r2SCAN+SOC run on (11-20) trigonal Y2SrS3 surface [P-3m1], 7.9 Å film finished: electron work function = 2.3 eV